Simulation summary

* indium aluminum oxide InAlO3 (space group Pna21): DFT (r2SCAN) compression modulus 133 GPa